1. rhombohedral iridium aluminum silicide Ir3Al3Si (space group R-3m): HISS calculated band gap 0.0 eV
2. Na3PTe4 (space group Pmn21): DFT-LDA (remark: doubtful: it includes the strain energy of another functional's geometry) formation energy -0.4 eV per atom
3. monoclinic lanthanum indium silicide La2InSi2 (space group C2/m): DFT (PBEsol) volume 25 Å^3/atom
4. Sn4C2TeSe (space group P-6m2): HSE12 volume 20 Å^3/atom